Calculated properties

Crystal  Symmetry  Case  Functional  Result
Zr3O3N2  Cmcm  V_Zr center, 4c position, (x, y, z) = (0, 0.19, 0.25), growth chemical potentials minimizing the defect's E_form  r²SCAN with HSE06 band edges  formation energy at the VBM for charge state +2 3.06 eV; formation energy at the VBM for charge state +1 4.72 eV; formation energy at the VBM for charge state 0 6.64 eV; formation energy at the VBM for charge state -1 9.20 eV; formation energy at the VBM for charge state -3 14.10 eV; formation energy at the VBM for charge state -4 15.69 eV
barium nitride Ba3N  P63/mcm  (11-20) face, Ba termination above 2 Ba  r²SCAN+rVV10  surface energy 0.3 J/m^2